First-principles data

Q: What does r2SCAN + Boltzmann transport give for (0001) surface of hexagonal close-packed ruthenium with one adsorbed oxygen atom per surface cell (surface cell area 101 Å²) (remark: this method missed its lab check)?
A: The complement of the specularity parameter, 1 - p (0 for specular scattering) is 0.430, the surface-scattering contribution to the resistivity–thickness product per surface, thick-film limit is 3.07 μΩ cm nm, the diffuse surface scattering cross section per defect is 40.0 Å² and the Δ(ρt) relative to the clean surface, per defect per nm² is 2.86 μΩ cm nm.

Task: estimate the r2SCAN + Boltzmann transport result for Al-terminated θ-CuAl2(110) with one adsorbed O atom per cell (cut with its top layer 1.35 Å above the next (Al) layer, termination variant 1, 163 Å² surface cell) (remark: this method missed its lab check on pure metals).
Answer: complement of the specularity parameter, 1 - p (0 for specular scattering) 0.554, surface-scattering contribution to the resistivity–thickness product per surface, thick-film limit, averaged over current directions 7.25 μΩ cm nm, one surface's contribution to (ρ − ρ$_{0}$)d in a thick film with current along [001] 5.77 μΩ cm nm, one surface's contribution to (ρ − ρ$_{0}$)d in a thick film with current along [1$\bar{1}$0] 8.75 μΩ cm nm, diffuse surface scattering cross section per defect 27.3 Å² and Δ(ρt) relative to the clean surface, per defect per nm² 3.57 μΩ cm nm

Task: estimate the r2SCAN + Boltzmann transport result for Cl-covered fcc Rh(111), 4.0 Cl atoms nm⁻², random deposition followed by annealing (ensemble average over 2 supercells, each 100 Å² in surface area) (remark: this method missed its lab check).
Answer: complement of the specularity parameter, 1 - p (0 for specular scattering) 0.901 and surface-scattering contribution to the resistivity–thickness product per surface, thick-film limit 4.68 μΩ cm nm

Q: What does r2SCAN + Boltzmann transport give for the (111) surface of CsCl-type NiAl with one O atom per periodic cell adsorbed on its terminating Al plane (surface cell area 128 Å²) (remark: this method missed its lab check on pure metals)?
A: The complement of the specularity parameter, 1 - p (0 for specular scattering) is 0.798, the surface-scattering contribution to the resistivity–thickness product per surface, thick-film limit is 12.60 μΩ cm nm, the diffuse surface scattering cross section per defect is 2.9 Å² and the Δ(ρt) relative to the clean surface, per defect per nm² is 0.46 μΩ cm nm.

Q: What does PBEsol + Boltzmann transport give for smooth, clean C40-VSi$_{2}$(10$\bar{1}$1) surface, Si-terminated (termination with the outermost layer 0.60 Å above the (Si) layer beneath it, primitive surface unit cell) (remark: the same calculation in r2SCAN missed its lab check on pure metals)?
A: The complement of the specularity parameter, 1 - p (0 for specular scattering) is 0.517, the surface-scattering contribution to the resistivity–thickness product per surface, thick-film limit, averaged over current directions is 17.29 μΩ cm nm, the one surface's contribution to (ρ − ρ$_{0}$)d in a thick film with current along [1$\bar{2}$10] is 16.52 μΩ cm nm, the one surface's contribution to (ρ − ρ$_{0}$)d in a thick film with current along [10$\bar{1}$$\bar{2}$] is 18.05 μΩ cm nm, the 1 - p, unrelaxed (0 for a specular surface) is 0.544 and the Δρ·d per surface, thick-film limit, p = 0 is 33.45 μΩ cm nm.

Q: What does r2SCAN + Boltzmann transport give for Al-terminated D023 Al3Zr(001) with a flat, clean surface (terminated with the top layer 2.14 Å above the next (Al/Zr) layer, (1×1) surface cell) (remark: this method missed its lab check on pure metals)?
A: The complement of the specularity parameter, 1 - p (0 for specular scattering) is 0.048, the surface-scattering contribution to the resistivity–thickness product per surface, thick-film limit is 1.19 μΩ cm nm, the 1 - p, unrelaxed (0 for a specular surface) is 0.043 and the Δρ·d per surface, thick-film limit, p = 0 is 24.66 μΩ cm nm.

Q: What does PBEsol + Boltzmann transport give for clean Si-terminated NiSi(001) surface (MnP-type structure) (termination with the outermost layer 0.93 Å above the (Si) layer beneath it, primitive surface unit cell) (remark: the same calculation in r2SCAN missed its lab check on pure metals)?
A: The complement of the specularity parameter, 1 - p (0 for specular scattering) is 0.235, the surface-scattering contribution to the resistivity–thickness product per surface, thick-film limit, averaged over current directions is 4.08 μΩ cm nm, the one surface's contribution to (ρ − ρ$_{0}$)d in a thick film with current along [010] is 6.35 μΩ cm nm, the one surface's contribution to (ρ − ρ$_{0}$)d in a thick film with current along [100] is 1.81 μΩ cm nm, the 1 - p, unrelaxed (0 for a specular surface) is 0.235 and the Δρ·d per surface, thick-film limit, p = 0 is 17.35 μΩ cm nm.

Task: estimate the PBEsol + Boltzmann transport result for bcc Mo(211) roughened by a compact island of about half a monolayer of its own atoms (146 Å² surface cell) (remark: the same calculation in r2SCAN missed its lab check).
Answer: complement of the specularity parameter, 1 - p (0 for specular scattering) 0.777, surface-scattering contribution to the resistivity–thickness product per surface, thick-film limit, averaged over current directions 8.66 μΩ cm nm, one surface's contribution to (ρ − ρ$_{0}$)d in a thick film with current along [1$\bar{1}$$\bar{1}$] 7.59 μΩ cm nm and one surface's contribution to (ρ − ρ$_{0}$)d in a thick film with current along [01$\bar{1}$] 9.73 μΩ cm nm

Task: estimate the LAK + Boltzmann transport result for fcc Al(111) under a monolayer of hexagonal BN (surface cell area 111 Å²) (remark: the same calculation in r2SCAN missed its lab check).
Answer: complement of the specularity parameter, 1 - p (0 for specular scattering) 0.478 and surface-scattering contribution to the resistivity–thickness product per surface, thick-film limit 4.62 μΩ cm nm

Task: estimate the LAK + Boltzmann transport result for face-centred cubic iridium with a clean, flat (100) surface ((1×1) slab) (remark: the same calculation in r2SCAN missed its lab check).
Answer: complement of the specularity parameter, 1 - p (0 for specular scattering) 0.275, surface-scattering contribution to the resistivity–thickness product per surface, thick-film limit 2.07 μΩ cm nm, 1 - p, unrelaxed (0 for a specular surface) 0.284 and Δρ·d per surface, thick-film limit, p = 0 7.51 μΩ cm nm

Task: estimate the PBEsol + Boltzmann transport result for clean Si-terminated ScSi(110) surface (CrB-type structure) (termination with the outermost layer 0.60 Å above the (Si) layer beneath it, primitive surface unit cell) (remark: the same calculation in r2SCAN missed its lab check on pure metals).
Answer: complement of the specularity parameter, 1 - p (0 for specular scattering) 0.627, surface-scattering contribution to the resistivity–thickness product per surface, thick-film limit, averaged over current directions 16.44 μΩ cm nm, one surface's contribution to (ρ − ρ$_{0}$)d in a thick film with current along [001] 1.52 μΩ cm nm, one surface's contribution to (ρ − ρ$_{0}$)d in a thick film with current along [1$\bar{1}$0] 31.39 μΩ cm nm, 1 - p, unrelaxed (0 for a specular surface) 0.629 and Δρ·d per surface, thick-film limit, p = 0 26.21 μΩ cm nm

Q: What does LAK + Boltzmann transport give for thin IrO$_{2}$ layer, melted and quenched, on top of an fcc-Ir(110) surface (layer with 43 atoms nm⁻², mean of 2 structures, cell cross-section 125 Å²) (remark: the same calculation in r2SCAN missed its lab check; a learned potential made the layer)?
A: The complement of the specularity parameter, 1 - p (0 for specular scattering) is 0.858, the surface-scattering contribution to the resistivity–thickness product per surface, thick-film limit, averaged over current directions is 6.08 μΩ cm nm, the one surface's contribution to (ρ − ρ$_{0}$)d in a thick film with current along [1$\bar{1}$0] is 4.90 μΩ cm nm and the one surface's contribution to (ρ − ρ$_{0}$)d in a thick film with current along [001] is 7.26 μΩ cm nm.

Task: estimate the LAK + Boltzmann transport result for hcp Ru(10-11) under a thin melt-quenched RuO2 layer (layer of 43 atoms per nm², mean of 2 samples, cut with its top layer 0.34 Å above the next, 105 Å² surface cell) (remark: the same calculation in r2SCAN missed its lab check; a learned potential made the layer).
Answer: complement of the specularity parameter, 1 - p (0 for specular scattering) 0.865, surface-scattering contribution to the resistivity–thickness product per surface, thick-film limit, averaged over current directions 7.78 μΩ cm nm, one surface's contribution to (ρ − ρ$_{0}$)d in a thick film with current along [1$\bar{2}$10] 7.57 μΩ cm nm and one surface's contribution to (ρ − ρ$_{0}$)d in a thick film with current along [10$\bar{1}$$\bar{2}$] 7.99 μΩ cm nm

Q: What does LAK + Boltzmann transport give for Al-terminated C2/m CuAl(001) under a thin melt-quenched SiO2 layer (layer of 39 atoms per nm², mean of 2 samples, cut with its top layer 0.22 Å above the next (Al) layer, termination variant 1, 146 Å² surface cell, cell with β = 125°) (remark: the same calculation in r2SCAN missed its lab check on pure metals; a learned potential made the layer; the bare face reconstructs in this cell)?
A: The complement of the specularity parameter, 1 - p (0 for specular scattering) is 0.815, the surface-scattering contribution to the resistivity–thickness product per surface, thick-film limit, averaged over current directions is 19.16 μΩ cm nm, the one surface's contribution to (ρ − ρ$_{0}$)d in a thick film with current along [010] is 15.83 μΩ cm nm and the one surface's contribution to (ρ − ρ$_{0}$)d in a thick film with current along [100] is 22.49 μΩ cm nm.

Q: What does PBEsol + Boltzmann transport give for Si-terminated fluorite-type CoSi$_{2}$(100) with one C adatom per surface cell (surface cell area 113 Å²) (remark: the same calculation in r2SCAN missed its lab check on pure metals; the bare face reconstructs in this cell; includes a change of the whole surface's reconstruction)?
A: The complement of the specularity parameter, 1 - p (0 for specular scattering) is 0.589, the surface-scattering contribution to the resistivity–thickness product per surface, thick-film limit is 9.73 μΩ cm nm, the diffuse surface scattering cross section per defect is -5.4 Å² and the Δ(ρt) relative to the clean surface, per defect per nm² is -0.89 μΩ cm nm.

Q: What does PBEsol + Boltzmann transport give for CsCl-type IrAl(110) with an ordered adlayer of one O atom per primitive surface cell (primitive surface cell) (remark: the same calculation in r2SCAN missed its lab check on pure metals; the layer's order was imposed; the layer has no moiré or disorder to scatter from)?
A: The complement of the specularity parameter, 1 - p (0 for specular scattering) is 0.346, the surface-scattering contribution to the resistivity–thickness product per surface, thick-film limit, averaged over current directions is 14.13 μΩ cm nm, the one surface's contribution to (ρ − ρ$_{0}$)d in a thick film with current along [001] is 1.22 μΩ cm nm and the one surface's contribution to (ρ − ρ$_{0}$)d in a thick film with current along [1$\bar{1}$0] is 27.46 μΩ cm nm.

Q: What does LAK + Boltzmann transport give for bcc W(110) with one adsorbed Ru atom per cell (114 Å² surface cell) (remark: the same calculation in r2SCAN missed its lab check)?
A: The complement of the specularity parameter, 1 - p (0 for specular scattering) is 0.279, the surface-scattering contribution to the resistivity–thickness product per surface, thick-film limit, averaged over current directions is 4.56 μΩ cm nm, the one surface's contribution to (ρ − ρ$_{0}$)d in a thick film with current along [001] is 5.87 μΩ cm nm, the one surface's contribution to (ρ − ρ$_{0}$)d in a thick film with current along [1$\bar{1}$0] is 3.24 μΩ cm nm, the diffuse surface scattering cross section per defect is 28.5 Å² and the Δ(ρt) relative to the clean surface, per defect per nm² is 4.66 μΩ cm nm.

Task: estimate the PBEsol+SOC + Boltzmann transport result for PtSi(010) (MnP prototype) with randomly placed, subsequently annealed O atoms at an areal density of 8.2 per nm² (ensemble average over 2 supercells, each 134 Å² in surface area) (remark: the same calculation in r2SCAN missed its lab check on pure metals).
Answer: complement of the specularity parameter, 1 - p (0 for specular scattering) 0.639, surface-scattering contribution to the resistivity–thickness product per surface, thick-film limit, averaged over current directions 17.73 μΩ cm nm, one surface's contribution to (ρ − ρ$_{0}$)d in a thick film with current along [100] 17.61 μΩ cm nm and one surface's contribution to (ρ − ρ$_{0}$)d in a thick film with current along [001] 17.77 μΩ cm nm

Task: estimate the PBEsol + Boltzmann transport result for C54 TiSi2(001) with one adsorbed F atom per cell (157 Å² surface cell, with a the shortest axis and c the longest) (remark: the same calculation in r2SCAN missed its lab check on pure metals; the bare face reconstructs in this cell).
Answer: complement of the specularity parameter, 1 - p (0 for specular scattering) 0.443, surface-scattering contribution to the resistivity–thickness product per surface, thick-film limit, averaged over current directions 7.30 μΩ cm nm, one surface's contribution to (ρ − ρ$_{0}$)d in a thick film with current along [100] 7.31 μΩ cm nm, one surface's contribution to (ρ − ρ$_{0}$)d in a thick film with current along [010] 7.29 μΩ cm nm, diffuse surface scattering cross section per defect 30.9 Å² and Δ(ρt) relative to the clean surface, per defect per nm² 5.10 μΩ cm nm

Q: What does LAK + Boltzmann transport give for L12 Al3Li(111) with a flat, clean surface (111 Å² surface cell) (remark: the same calculation in r2SCAN missed its lab check on pure metals)?
A: The complement of the specularity parameter, 1 - p (0 for specular scattering) is 0.683, the surface-scattering contribution to the resistivity–thickness product per surface, thick-film limit is 10.08 μΩ cm nm, the 1 - p, unrelaxed (0 for a specular surface) is 0.684 and the Δρ·d per surface, thick-film limit, p = 0 is 14.74 μΩ cm nm.